Computed values

1. near-interface oxygen vacancy with H and F added to it in the a-SiO₂/a-InGaZnO₄ stack (model 2), 3.2 Å into the a-InGaZnO₄ from interface 1: r2SCAN meta-GGA (remark: one site in one model; shallow levels aren't counted) stable charge across the gap of amorphous InGaZnO4 2 e
2. oxygen vacancy (V_O) close to the interface between amorphous Al₂O₃ and amorphous InGaZnO₄, d = 5.1 Å from interface 2 into a-Al₂O₃, local coordination 3 × Al: r2SCAN meta-GGA (remark: one site in one model; shallow levels aren't counted; includes a wider rearrangement of the stack; a lower structure may be missing) stable charge across the gap of amorphous InGaZnO4 2 e
3. Ga-site W with added H close to the a-HfO₂/a-InGaZnO₄ interface, 2.8 Å into the a-InGaZnO₄ from interface 1: HSE06 hybrid DFT (remark: one site in one model; shallow levels aren't counted; includes a wider rearrangement of the stack) stable charge across the gap of amorphous InGaZnO4 4 e